DFT results

- Rh4GeAs3 (Pm, no. 6), He(i) center: r2SCAN He binding energy (one added atom) -2.61 eV, effective volume of one added helium atom 6.2 Å³, He-induced change in net cell magnetic moment (one atom added) 0.00 μB